Computed values

1. second intermediate in the aqueous cleavage of the Si-Si bond of SiF3-Si(OH)3 (a cluster model of silicon) by HF, 3 further explicit waters, etchant at 1 mol/L, associative path; at this point: with the bond broken and a new group on the center: B3LYP-D4/C-PCM Si-Si distance (bond to the leaving group) 4.731 Å, Si-O distance (new bond) 1.659 Å, angle between the new bond and the bond to the leaving group 50 degrees
2. HfCp2Me2 adsorbed on bare Ru(0001), undissociated, 0.99 molecules/nm²: rev-vdW-DF2 (remark: partly dissociated, with a bond stretched by over 18%) shortest bond from adsorbate Hf to surface Ru 2.62 Å